DFT results

| formula | case | method | remark | result |
|---|---|---|---|---|
| amorphous SiO2 surface with an OH density of 4.1 nm⁻² | reaction O-[C3H9Si]* + ZrCp(NMe2)3 → O-Zr(C5H5)(NMe2)2* + [C3H9Si]NMe2 (ZrCp(NMe2)3 = (cyclopentadienyl)tris(dimethylamido)zirconium) at a full inhibitor layer of (dimethylamino)trimethylsilane (bound by SiMe3(NMe2) + H* → SiC3H9* + C2H7N; 2.8 per nm²), less one molecule per cell,, A = 1.45 nm² per cell | rev-vdW-DF2//r2SCAN+rVV10 | not checked against measurements; a higher saddle may lie on the way; from a constrained structure, not a true saddle; one patch of a glass that a learned potential made; the slab has a lower form | energy of the transition state with respect to the separated reactants 2.20 eV; activation energy from the adsorbed state 2.89 eV |
| bare Cu(111) | (cyclopentadienyl)tris(dimethylamido)hafnium adsorbed on a full inhibitor layer of isopropanol (bound by iPrOH → C3H7O* + ½ H2; 3.4 per nm²), 1.48 nm² cell, gas at 10 Pa | transition-state theory on rev-vdW-DF2//r2SCAN+rVV10 | not checked against measurements; with estimated vibrations | log10 of the equilibrium fractional coverage of the molecular (non-dissociated) precursor state at 250 °C, ignoring its reactions -10.5 |
| pristine Ru(0001) | tricarbonyl(trimethylenemethane)ruthenium adsorbed on a full inhibitor layer of diethyl disulfide (bound by Et2S2 → 2 C2H5S*; 2.5 per nm²), less one molecule per cell,, 1.57 nm² surface unit cell, gas-phase pressure of 10 Pa | transition-state theory on rev-vdW-DF2//r2SCAN+rVV10 | not checked against measurements; with estimated vibrations | log10 of the equilibrium fractional coverage of the molecular (non-dissociated) precursor state at 250 °C, ignoring its reactions -1.6 |
| amorphous HfO2 surface with an OH density of 6.7 nm⁻² | tris(cyclopentadienyl)lanthanum adsorbed on a full inhibitor layer of (dimethylamino)trimethylsilane (bound by SiMe3(NMe2) + H* → SiC3H9* + C2H7N; 2.5 per nm²), A = 1.19 nm² per cell | r2SCAN+rVV10 | not checked against measurements; one patch of a glass that a learned potential made | adsorption energy for molecular (undissociated) adsorption, negative if favorable -1.13 eV |
| pristine W(110) | reaction Hf(NMe2)4 → C8H23HfN4* + H* (by C-H scission; Hf(NMe2)4 = tetrakis(dimethylamido)hafnium) at a full inhibitor layer of diethyl disulfide (bound by Et2S2 → 2 C2H5S*; 2.7 per nm²), less one molecule per cell,, 1.48 nm² surface unit cell, gas-phase pressure of 10 Pa | transition-state theory on optB88-vdW//r2SCAN+rVV10 | not checked against measurements; an unconfirmed saddle; assumes that the H is carried off; with estimated vibrations | log10 of the net rate per site in s⁻¹ at 150 °C, ignoring competing reactions -1.2; log10 of the net rate per site in s⁻¹ at 250 °C, ignoring competing reactions -2.2; log10 of the net rate per site in s⁻¹ at 350 °C, ignoring competing reactions -2.9 |
| 2×1 reconstruction of the Si0.5Ge0.5 (100) surface terminated with one hydrogen per dimerized atom | reaction Ge-H* + PH2(tBu) → Ge-PH2* + isobutane (PH2(tBu) = (tert-butyl)phosphine), 1.22 nm² surface unit cell, gas-phase pressure of 10 Pa | transition-state theory on optB88-vdW//r2SCAN+rVV10 | r2SCAN+rVV10 missed its lab check on sticking probabilities; a lower path may exist; a structure isn't fully relaxed; one random arrangement of the alloy; with estimated vibrations | log10 of the net rate per site in s⁻¹ at 150 °C, ignoring competing reactions -26.7; log10 of the net rate per site in s⁻¹ at 250 °C, ignoring competing reactions -21.6; log10 of the net rate per site in s⁻¹ at 350 °C, ignoring competing reactions -18.1; log10 of the net rate per site in s⁻¹ at 450 °C, ignoring competing reactions -15.6 |
| clean TiN (100) facet | reaction [C4H10N]* + MoO2Cl2 → Cl* + [C4H10N]MoO2Cl* at a full inhibitor layer of butylamine (bound by BuNH2 → C4H10N* + ½ H2; 5.6 per nm²), less one molecule per cell,, 1.78 nm² surface unit cell, gas-phase pressure of 10 Pa | transition-state theory on rev-vdW-DF2//r2SCAN+rVV10 | not checked against measurements; from a constrained structure, not a true saddle; in the adsorbed product the ligand only bridges to the surface; no saddle was found; the product can fall back, so it assumes a further step that takes 1 s; the separated products may be too high; with estimated vibrations | log10 of the net rate per site in s⁻¹ at 250 °C, ignoring competing reactions -1.5; log10 of the net rate per site in s⁻¹ at 400 °C, ignoring competing reactions -1.2; log10 of the net rate per site in s⁻¹ at 550 °C, ignoring competing reactions -1.0 |
| pristine Ir(111) | tetrakis(dimethylamido)hafnium adsorbed on a full inhibitor layer of (dimethylamino)trimethylsilane (bound by SiMe3(NMe2) → SiC5H14N* + ½ H2; 1.9 per nm²), less one molecule per cell,, A = 1.59 nm² per cell | rev-vdW-DF2//r2SCAN+rVV10 | not checked against measurements | adsorption energy for molecular (undissociated) adsorption, negative if favorable -2.35 eV |
| β-Si3N4(0001) surface with OH and NH densities of 6.0 and 6.0 nm⁻², respectively | reaction O-H* + Mo(PhEt)2 → O-Mo(PhEt)(PhEt·H)* (Mo(PhEt)2 = bis(ethylbenzene)molybdenum), A = 1.50 nm² per cell | r2SCAN+rVV10 | this method missed its lab check on barriers; a lower path may exist; the slab has a lower form | activation energy from the adsorbed state 1.54 eV; energy of the transition state with respect to the separated reactants 0.61 eV |
| pristine Mo(110) | reaction [C8H17O3P]H* + MoCl5 → [C8H17O3P]MoCl4* + HCl at a full inhibitor layer of octylphosphonic acid (bound by OctPO3H2 → PC8H18O3* + ½ H2; 5.9 per nm²), less one molecule per cell,, A = 1.54 nm² per cell | r2SCAN+rVV10 | not checked against measurements; a higher saddle may lie on the way; from a constrained structure, not a true saddle; the adsorbed precursor is ionized, so this holds only at about one per cell; the reference layer relaxed to a lower form | activation energy from the adsorbed state 1.01 eV |
| a-MoO3 surface (4.1 OH nm⁻²) representing the native oxide of molybdenum | reaction Mo(PhEt)2 → C16H19Mo* + H* (by C-H scission; Mo(PhEt)2 = bis(ethylbenzene)molybdenum), A = 1.46 nm² per cell | HSE06-D3(BJ)//r2SCAN+rVV10 | r2SCAN+rVV10 missed its lab check on barriers; a higher saddle may lie on the way; a lower path may exist; one patch of a glass that a learned potential made | activation energy from the adsorbed state 2.32 eV; energy of the transition state with respect to the separated reactants -0.21 eV |